Calculations on the neutral hydrogen interstitial in TaV4Cr (space group F-43m, no. 216) (24 atoms per supercell, pure elements as reference) with PET-OMat-S (machine-learned potential) yield an E_form of -0.15 eV.

With revPBE, we obtain for a neutral vacant nitrogen site in Ta3CN2 (space group P-6m2, no. 187) (24 atoms per supercell, pure elements as reference) (remark: doubtful: it includes the strain energy of another functional's geometry) an E_form of 3.89 eV.

Calculations on a neutral vacant oxygen site (5-fold site) in NaMgBO3 (space group C2/c, no. 15) (36 atoms per supercell, pure elements as reference) with DFT-PBEsol yield an E_form of 6.38 eV.

With SevenNet-0 (machine-learned potential), we obtain for a neutral aluminum-on-copper antisite defect in AuCuAl4 (space group I422, no. 97) (24 atoms per supercell, pure elements as reference) an E_form of 0.61 eV.

With AM05, we obtain for a neutral vacant silicon site in GeSiCSn (space group R3m, no. 160) (28 atoms per supercell, pure elements as reference) (remark: doubtful: it includes the strain energy of another functional's geometry) an E_form of 2.65 eV.

With MACE-MPA-0 (machine-learned potential), we obtain for a neutral vacant selenium site (next to 1 Ga and 3 In) in ScInGa2Se6 (space group P-3m1, no. 164) (40 atoms per supercell, pure elements as reference) an E_form of 0.77 eV.

With r2SCAN+D3(BJ)-ATM, we obtain for a neutral vacant scandium site in ScIn2GaO6 (space group R3, no. 146) (40 atoms per supercell, pure elements as reference) an E_form of 14.35 eV.

With DFT-PBE, we obtain for a neutral vacant nitrogen site in InGaNAs (space group R3m, no. 160) (28 atoms per supercell, pure elements as reference) an E_form of 0.94 eV.

With PBE+D3, we obtain for a neutral vacant arsenic site in KHgAs (space group P63/mmc, no. 194) (24 atoms per supercell, pure elements as reference) (remark: doubtful: it includes the strain energy of another functional's geometry) an E_form of 1.41 eV.

With MACE-MPA-0+D3(BJ) (machine-learned potential), we obtain for a neutral Te vacancy in trigonal Te (space group P3121) (27-atom cell, from the pure elements) (remark: doubtful: it relaxed to a cell whose proportions differ from the given one's by over 8%) an E_form of 0.50 eV. When Te (P3121) is measured, the vacancy formation energy is 0.8 eV (single crystal, approximate, from quenched-in acceptor concentration attributed to vacancies, quenching).

Calculations on a neutral vacant titanium site in HfTiSe4 (space group P-3m1, no. 164) (24 atoms per supercell, pure elements as reference) with DFT-PBE (remark: doubtful: it includes the strain energy of another functional's geometry) yield an E_form of 5.59 eV.

With SevenNet-l3i5 (machine-learned potential), we obtain for a neutral aluminum-on-cobalt antisite defect in RuCoAl2 (space group P4/mmm, no. 123) (32 atoms per supercell, pure elements as reference) an E_form of 0.94 eV.